Calculated properties

Calculations on Au_Ti in antiferrodistortive STO (charge +1, atom: Au with 6 O at 1.98 Å, part of the defect) with r²SCAN ΔSCF (remark: such values missed their lab check, which had only other elements; the frozen core may make Au's shifts too large) yield an Au 4f core-level binding energy shift relative to substitutional Au on the Ti site in charge state -3 of 4.29 eV, an Au 4f initial-state CLS vs. Au_Ti (q = -3) of 5.37 eV and an Au 4f XPS shift due to final-state effects (referenced to gold substituting for titanium in the -3 charge state) of -1.08 eV.